Within r2SCAN+U+rVV10, CrXeF6 [P21/c, no. 14] is found to have a C11 of 25.5 GPa, a C12 of 7.6 GPa, a C13 of 9.8 GPa, a C22 of 75.2 GPa, a C23 of 6.4 GPa and a C33 of 23.8 GPa. Within r2SCAN+rVV10, C16H20MnN8O6 [P-1, no. 2] is found to have a C24 of 2.5 GPa, a C25 of 0.3 GPa, a C26 of 3.1 GPa, a C34 of -13.3 GPa, a C35 of -31.1 GPa and a C36 of 9.4 GPa. Within r²SCAN, Rh3Si4 [Pnma, no. 62] is found to have a C44 of 113 GPa, a C55 of 117 GPa and a C66 of 92.6 GPa. TaNiP2 [Pnma, no. 62] was studied in r²SCAN, where its C11 equals 298 GPa, its C12 equals 125 GPa, its C13 equals 129 GPa, its C22 equals 378 GPa, its C23 equals 135 GPa and its C33 equals 305 GPa. Within r²SCAN, Li6CuB4O10 [P1, no. 1] is found to have a C45 of -20.7 GPa, a C46 of -2.0 GPa and a C56 of -0.3 GPa. Within r²SCAN, Ba6IrAgAu2 [R3, no. 146] is found to have a C15 of 1.7 GPa. La2PN [P2/c, no. 13] was studied in r²SCAN, where its C11 equals 98.3 GPa, its C12 equals 21.3 GPa, its C13 equals 26.3 GPa, its C22 equals 105 GPa, its C23 equals 26.8 GPa and its C33 equals 155 GPa. Within r²SCAN, CaBiO3 [R3, no. 146] is found to have a C15 of 3.2 GPa. FeRh5Zn4 [P4/mmm] was studied in r²SCAN, where its C11 equals 281 GPa, its C12 equals 165 GPa, its C13 equals 159 GPa, its C33 equals 277 GPa, its C44 equals 114 GPa and its C66 equals 118 GPa. AgPtTeO6 [C2/c, no. 15] was studied in r²SCAN, where its C44 equals 19.0 GPa, its C55 equals 30.4 GPa, its C66 equals 61.6 GPa, its C15 equals 17.1 GPa, its C25 equals 3.3 GPa and its C35 equals 17.9 GPa. Within r²SCAN, LaC6N9 [Cmcm, no. 63] is found to have a C44 of 5.6 GPa, a C55 of 17.6 GPa and a C66 of 13.7 GPa. Ag3SF6 [Cmc21, no. 36] was studied in r2SCAN+rVV10, where its C11 equals 56.5 GPa, its C12 equals 32.9 GPa, its C13 equals 29.4 GPa, its C22 equals 34.1 GPa, its C23 equals 25.2 GPa and its C33 equals 55.8 GPa. Mo3S4 [R-3, no. 148] was studied in r²SCAN, where its C11 equals 109 GPa, its C12 equals 46.3 GPa, its C13 equals 55.4 GPa, its C33 equals 104 GPa, its C44 equals 35.7 GPa and its C14 equals 13.0 GPa. MnCu5 [C2/m, no. 12] was studied in r²SCAN, where its C46 equals -31.4 GPa. Bi4GeTe7 [P-3m1] was studied in r2SCAN+rVV10, where its C11 equals 75.0 GPa, its C12 equals 18.3 GPa, its C13 equals 19.7 GPa, its C33 equals 36.6 GPa, its C44 equals 22.1 GPa and its C14 equals 11.1 GPa. Within r²SCAN, LaAg2BiS4 [P2/m, no. 10] is found to have a C46 of -10.5 GPa.